First-principles data

We ran revPBE on a B-on-C substitution (site 3 of 4) in 8H-SiC (P63mc) (x_B = 12.5%) (remark: doubtful) and found that its net magnetic moment of the simulation cell (spin only) is 0.001 μ_B and its max. atomic spin moment ms is 0.000 μ_B.
We ran DFT (r2SCAN) on orthorhombic SrAlInS4 (Ama2) (remark: doubtful: it includes the strain energy of another functional's geometry) and found that its mixing energy relative to SrIn2S4 and SrAl2S4 in the Cccm structure is 7.278 meV/atom.